Within rev-vdW-DF2, the band of the symmetric N-H stretch of weakly hydrogen-bonded NH2 bonded to Si (3 modes per cell) at the reacting site before the step N-H* + HfCp(NMe2)3 → N-Hf(C5H5)(NMe2)2* + HNMe2 on NH2/NH-terminated β-Si3N4(0001) (6.0 NH2 nm⁻², 6.0 NH nm⁻²) (cell area 1.5 nm²) (remark: not checked against measurements) is found to have an integrated IR absorption intensity per cell, polarised along the surface normal of 0.0 km/mol.